DFT results

compound & space group & system & functional & K0 [GPa] \\
\hline
Mn₂C & P6₃/mmc, no. 194 & keeping the Mn₂N lattice & GGA-PBEsol & 367 \\
TaNbInSi & P-3m1 & - & GGA-PBEsol & 132 \\
YWO₄ & I4₁/a, no. 88 & - & PET-MAD-S 1.6 (machine-learned potential) & 152 \\
BaLaTi₂S₅ & P4/mmm, no. 123 & - & r²SCAN & 77 \\
V3PbC & Cmcm & - & PET-OMAD-S (machine-learned potential) & 144 \\
BaDyO₆I & P312, no. 149 & - & SevenNet-0 (machine-learned potential) & 70 \\
Ca₂OF₂ & P-3m1, no. 164 & - & LDA & 107 \\
MnIrZn₄ & C2/m, no. 12 & - & PET-OMat-S (machine-learned potential) & 129 \\
SnGe5N8 & F-43m & - & r²SCAN & 232 \\
Zr₂PtCo & P2₁/m, no. 11 & - & MACE-MPA-0 (machine-learned potential) & 144 \\
Cu₂CoTiSe₄ & I-42m, no. 121 & - & PET-OMat-S (machine-learned potential) & 68 \\
TaW₄MoN₆ & P3m1, no. 156 & - & PET-MAD-S 1.6 (machine-learned potential) & 281 \\
TlInF₆ & R-3, no. 148 & - & GGA-PBEsol & 17 \\
NbAsO₅ & P4/nmm, no. 129 & - & PET-MAD-S 1.6 (machine-learned potential) & 95 \\
Co₂Hf₃Si₄ & C2/m, no. 12 & - & PET-OMat-S (machine-learned potential) & 163 \\
YFeB & P4/nmm, no. 129 & - & PET-OMat-S (machine-learned potential) & 69 \\